Simulation summary

rev-vdW-DF2 predicts that CoY2MgC (P4/mmm) has a DOS near EF (about ±0.4 eV) of 0.611 states/eV per atom.
DFT-r2SCAN predicts that Sn2Zn2SiGeO10 (C2) has a formation energy of -2.01 eV per atom.
DFT-r2SCAN predicts that a MoNb10(001) slab (C2/m) (18.5 Å film) has a work function Φ of 3.78 eV.
MACE-MPA-0+D3(BJ) (machine-learned potential) predicts that ZnSrOTe (Cmc21) has a frequency of the lowest Γ-point optical mode (negative values denote imaginary frequencies) of 32.76 1/cm.
DFT (LDA) gives a Zr2ScMg(110) slab (Pmm2) (5.1 Å film) a DOS near EF (about ±0.2 eV) of 1.237 states/eV per atom.
AM05 predicts that W31Pd (Fm-3m) has a DOS near EF (about ±0.4 eV) of 0.532 states/eV per atom.
DFT-HSE06 gives Cr2CaO6 (C2/m) a maximum spin magnetic moment on a single atom of 1.117 μB.
DFT-HSE06 gives Pb(Ga) in GaRu2La5 (Fmmm) (1 in 4) (remark: doubtful: the cells may differ in a second way, such as a distortion that only some of them made, so their differences needn't come from the stated change) a DOS near EF (about ±0.4 eV) of 0.668 states/eV per atom.
r2SCAN+D3(BJ) predicts that a nanosheet of Ga5InTe4S2 (Cm) (2 layers) has an avg. NN distance rNN of 2.484 Å, a distance between the outermost atomic planes of 13.30 Å and an avg. interlayer spacing of 7.595 Å.
PET-MAD-S 1.6 (machine-learned potential) predicts that Zr3Ti3Ge2Si (P-62m) has a compression modulus of 109 GPa.
DFT-r2SCAN gives the (010) surface of La3Au4Sn2 (C2/m) (7.0 Å film) an avg. NN distance rNN of 2.902 Å, a z_max − z_min of the slab's atomic positions of 5.413 Å and a minimum distance between any two atoms of 2.746 Å.
AM05 gives CrNaK2H6 (Fm-3m) a maximum spin magnetic moment on a single atom of 2.699 μB.
DFT-HSE06 predicts that Si(C) (site 6 of 7) in VNb2Ta4C7 (R3m) (14.3% Si) has a DOS near EF (about ±0.4 eV) of 0.358 states/eV per atom.
DFT-r2SCAN gives an Al2InAs3(100) slab (Pmn21) (12.3 Å film) a computed lowest direct bandgap of 1.663 eV.
MACE-MPA-0 (machine-learned potential) predicts that VWO4 (Pbcn) (remark: not the ground state) has a volume per atom of 11.3 Å³/atom.
DFT-PBEsol gives a PbTe2(100) slab (I4/mcm) (10.3 Å film) a DOS near EF (about ±0.2 eV) of 0.147 states/eV per atom.